DFT results

crystal; space group; system; experimental value; theory; remark; surface energy γ [J m-2]
CoIr2; C2/c; (001) surface, 4.3 Å film; -; r2SCAN; doubtful: it includes the strain energy of another functional's geometry; 2.17
Mg3Zn2O5; C2/m; (100) surface, 12.9 Å film; -; PBEsol; -; 2.66
BC₂N; P222₁; (110) face, film thickness 7.7 Å; -; MS2; doubtful: it includes the strain energy of another functional's geometry; 3.29
TiInAs₂; P3m1; (112̄0) face, film thickness 6.3 Å; -; PBEsol; doubtful: it includes the strain energy of another functional's geometry; 0.47
α-gallium; -; (100) face, film thickness 6.8 Å; Ga (Cmce): mean surface energy 0.77 J/m² (293 K); PBEsol; -; 0.64
BeK₄PAs; R3m; (112̄0) face, film thickness 14.2 Å; -; RPBE+D3; doubtful: it includes the strain energy of another functional's geometry; 0.42
Ti₂HfN₃; P3̄m1; (101̄0) face, film thickness 7.9 Å; -; PET-MAD-S 1.6 (machine-learned potential); -; 2.84
rock salt rubidium chloride; -; (001) face, film thickness 16.7 Å; -; LDA; doubtful: it includes the strain energy of another functional's geometry; 0.17